Calculated properties

We ran hybrid DFT (HSE06) on monoclinic NiCo2Se4 and found that its calculated Eg is 0.00 eV. When Cs2KMn(CN)6 (space group P21/c) is calculated with hybrid DFT (HSE06), the calculated Eg is 2.66 eV. When CaZrCl6 (space group P-31c) is calculated with hybrid DFT (HSE06), the calculated Eg is 4.85 eV. When BiMgO3 (space group R-3) is calculated with hybrid DFT (HSE06), the calculated Eg is 1.79 eV. We ran hybrid DFT (HSE06) on C13H18N2O2S (space group P-1) and found that its calculated Eg is 4.63 eV. When Ca2Tc2CP2 (space group C2/m) is calculated with hybrid DFT (HSE06), the calculated Eg is 0.00 eV. When ZrS2I2 (space group P-1) is calculated with r²SCAN+rVV10, the calculated Eg is 1.45 eV. When bismuth arsenate (space group P21/c) is calculated with GW (G0W0 from r²SCAN), the calculated Eg is 5.37 eV.